DFT results

compound, symmetry, method, remark, result
W2MoO6, #162, HSE03, "doubtful: the average over energy may be far from the value at the Fermi level itself, and can even change the other way", electronic DOS in a window of about ±0.2 eV centered on the Fermi energy 0.269 states/eV per atom
TiRh, #123, HSE06, -, electronic DOS in a window of about ±0.2 eV centered on the Fermi energy 0.735 states/eV per atom; ⟨v_F⟩ 5.661 10⁵ m/s